## Al in place of Hf paired with a vacancy of O at the 180° domain wall on (010) in polar orthorhombic (Pca21) HfO2, with the tetragonal pattern reversed and the polar layers in register, which is locally Pbca, charge +1, defect at (0, 0, 0) and (-0.25, -0.25, -0.25) of the non-polar parent's cell, 3-fold O site, one defect per 53 Å² of wall, wall moving with oxygen crossing the cation plane
r2SCAN+rVV10 results
remark: not checked against measurements
barrier for the same area of wall without the defect: 0.826 eV

## Sc on the Hf sublattice at the 180° domain boundary on (010) in polar orthorhombic Hf₀.₅Zr₀.₅O₂ (Pca2_1, No. 29), Pbca-type DW (tetragonal-mode reversal, no polar-layer shift), alternating (001) cation planes, charge state -1, defect site (0, 0, 0) of the nonpolar parent, 53 Å² of DW per defect, DW migration with O crossing the cation plane
PBEsol on r2SCAN+rVV10 geometries results
remark: not checked against measurements
barrier for the same area of wall without the defect: 0.729 eV

## Zr in place of Al at the 180° domain wall on (21-30) in wurtzite AlN, an IDB* with a kink every 2½ cells, whose step moves those kinks, charge +1, one defect per 82 Å² of wall
LDA on r2SCAN+rVV10 geometries results
remark: not checked against measurements
barrier for the same area of wall without the defect: 0.976 eV

## paired Al_Zr and V_O at the 180° DW on (100) in o-ZrO₂ (Pca2_1), with the tetragonal pattern reversed and the polar layers in register, charge +1, defect at (0, 0, 0) and (0.25, -0.25, 0.25) of the non-polar parent's cell, 3-fold O site, one defect per 51 Å² of wall, wall moving with oxygen crossing the cation plane
r2SCAN+rVV10 results
remark: not checked against measurements
barrier for the same area of wall without the defect: 0.077 eV

## a vacancy of Pb at the 180° domain wall on (100) in tetragonal PbTiO3, with a and b clamped to SrTiO3, charge -2, defect at (0, 0, 0) of the non-polar parent's cell, one defect per 65 Å² of wall, wall moving held flat
r2SCAN on r2SCAN+rVV10 geometries results
remark: not checked against measurements
barrier for the same area of wall without the defect: 0.331 eV

## Be on the Hf sublattice at the 180° domain boundary on (010) in polar orthorhombic Hf₀.₅Zr₀.₅O₂ (Pca2_1, No. 29), Pbca-type DW (tetragonal-mode reversal, no polar-layer shift), alternating (001) cation planes, charge state -2, defect site (0, 0, 0) of the nonpolar parent, 53 Å² of DW per defect, DW migration with O crossing the cation plane
PBEsol on r2SCAN+rVV10 geometries results
remark: not checked against measurements
barrier for the same area of wall without the defect: 0.729 eV

## Gd on the Hf sublattice at the 180° domain boundary on (110) in polar orthorhombic Hf₀.₅Zr₀.₅O₂ (Pca2_1, No. 29), with the tetragonal pattern reversed and the polar layers in register, cations ordered in planes that alternate along c, charge -1, defect at (0.5, 0.5, 0) of the non-polar parent's cell, one defect per 74 Å² of wall, wall moving with oxygen crossing the cation plane
r2SCAN on r2SCAN+rVV10 geometries results
remark: not checked against measurements; depends on the cell's width
barrier for the same area of wall without the defect: 0.262 eV

## N in place of O at the 180° domain wall on (010) in polar orthorhombic (Pca21) Hf0.5Zr0.5O2, with the tetragonal pattern kept and the polar layers in register, cations ordered in planes that alternate along c, at +1% biaxial strain across the polar axis, charge -1, defect at (0.25, 0.75, 0.25) of the non-polar parent's cell, 3-fold O site, one defect per 53 Å² of wall, wall moving with oxygen staying in its cation tetrahedron
r2SCAN+rVV10 results
remark: not checked against measurements
barrier for the same area of wall without the defect: 0.187 eV